Computed values

r2SCAN meta-GGA run on Hf2In2C (space group R-3m) finished: mean Bader charge (Hf) = 1.61 e, mean Bader charge (In) = -0.46 e, mean Bader charge (C) = -2.31 e
r2SCAN+U run on Li₄MnO₆Ta (space group C2) finished: other spins edge below the valence band top = 1.82 eV, other spins edge above the conduction band bottom = 1.24 eV
r2SCAN meta-GGA run on Hf₃Ir₂Mn (space group Cmmm), 193Ir Mössbauer spectrum finished: isomer shift against Ir metal (Ir) = 1.49 mm/s
r2SCAN meta-GGA run on Cu₇Pt₅ (space group C222) finished: absorption of a small sphere in water (400 to 700 nm) = 17 μm²/μm³, absorption of a small sphere in water (700 to 1350 nm) = 3.3 μm²/μm³
r2SCAN meta-GGA run on Hf₅Si₃ (space group I4/mcm) finished: unscreened plasma energy of free electrons = 2.60 eV, least unscreened plasma energy over polarisations = 2.20 eV, lowest plasmon = 18.37 eV, sunlight absorbed by an opaque piece = 47 %, daylight through a 10 nm film = 27 %, width of hyperbolic range = 0.00 eV
r2SCAN meta-GGA run on FeTa₂V (space group P4/mmm) finished: density = 13 g/cm³
r2SCAN meta-GGA run on CS₄Sc₅ (space group I4/m) finished: plasma frequency = 4.52 eV, rms Fermi velocity = 5.48 ×10⁵ m/s, resistivity times mean free path = 13.7 ×10⁻¹⁶ Ω m², lowest plasma frequency = 4.23 eV, highest plasma frequency = 5.06 eV, resistivity times mean free path along best axis = 12.1 ×10⁻¹⁶ Ω m²
r2SCAN meta-GGA run on NbNi₂Zn (space group Pmmn) finished: shear modulus = 45.0 GPa, Young's modulus = 125 GPa, Poisson ratio = 0.39, density = 8.87 g/cm³, hydrostatic bulk modulus = 192 GPa, universal anisotropy index = 3.7